1. CH3CHOH on the (111) surface of platinum: rev-vdW-DF2 shortest interfacial C–Pt bond, adsorbate C to surface Pt 2.13 Å, carbon–hydrogen bond length in the adsorbate 1.10 Å, C–C bond length in the adsorbate 1.50 Å, carbon–oxygen bond length in the adsorbate 1.38 Å, oxygen–hydrogen bond length in the adsorbate 0.98 Å